DFT results

With AM05, we obtain for CsRbIrCl4Br2 in I-4m2, no. 119 (+3.6% (001) biaxial strain, out-of-plane dimension fixed) a magnetic moment per atom of 0.11 μ_B/atom.